Simulation summary

IrAl2 in C2/m, at the lattice parameters of Al2Cu; DFT-r2SCAN; avg. NN distance r_NN: 2.546 Å; ⟨d⟩ from the Ir site to its 12 NNs: 2.742 Å
Pd2YSi2 in I4/mmm, at the lattice parameters of ZrPd2Si2; DFT-PBEsol; avg. NN distance r_NN: 2.469 Å; ⟨d⟩ from the Y site to its 16 NNs: 3.098 Å